{"formula": "PbAlZr4", "sg": "No. 187", "xc": "GGA-PBEsol", "ΔHf [eV atom⁻¹]": -0.32}
{"formula": "BAl2Sb2As", "sg": "No. 156", "xc": "SevenNet-l3i5 (machine-learned potential)", "ΔHf [eV atom⁻¹]": 0.16}
{"formula": "Cu2Ge2Se2TeS", "sg": "Pm", "xc": "optB88-vdW", "remark": "doubtful: it includes the strain energy of another functional's geometry", "ΔHf [eV atom⁻¹]": -0.14}
{"formula": "KVSn3O8", "sg": "Cm", "xc": "PBE+U", "ΔHf [eV atom⁻¹]": -2.19}
{"formula": "Fe4Co3Pd", "sg": "Cmmm", "xc": "PET-OMat-S (machine-learned potential)", "ΔHf [eV atom⁻¹]": -0.01}
{"formula": "Ta2HfC3", "sg": "No. 164", "xc": "SevenNet-0 (machine-learned potential)", "ΔHf [eV atom⁻¹]": -0.79}
{"formula": "Zr2NbCN2", "sg": "No. 156", "xc": "GGA-PBE", "ΔHf [eV atom⁻¹]": -1.34}
{"formula": "MnV3Sr6O14", "sg": "No. 38", "xc": "PBE+U", "ΔHf [eV atom⁻¹]": -2.90}
{"formula": "CaHf4O8", "sg": "R-3m", "xc": "revPBE", "remark": "doubtful: it includes the strain energy of another functional's geometry", "ΔHf [eV atom⁻¹]": -2.92}
{"formula": "InAu", "sg": "No. 123", "xc": "LDA", "remark": "doubtful: it includes the strain energy of another functional's geometry", "ΔHf [eV atom⁻¹]": -0.10, "measured": "InAu (phase not stated): formation enthalpy -10.8 kcal/mol (298.15 K)"}
{"formula": "PdNiCoWSi8", "sg": "No. 160", "xc": "GGA-PBE", "ΔHf [eV atom⁻¹]": -0.21}
{"formula": "La4InSnPb4", "sg": "P4/m", "xc": "GGA-PBE", "ΔHf [eV atom⁻¹]": -0.55}
{"formula": "PtWTa2Se8", "sg": "No. 156", "xc": "PBE+D3(BJ)", "ΔHf [eV atom⁻¹]": -0.51}
{"formula": "MnP-type NiSi", "xc": "GGA-PBEsol", "ΔHf [eV atom⁻¹]": -0.59, "measured": "formation enthalpy -20.6 kcal/mol (298 K)"}
{"formula": "Zn2Pb3Mg3S8", "sg": "No. 12", "xc": "r²SCAN", "ΔHf [eV atom⁻¹]": -0.99}
{"formula": "Hf2GeO6", "sg": "P-3m1", "xc": "GGA-PBEsol", "ΔHf [eV atom⁻¹]": -2.76}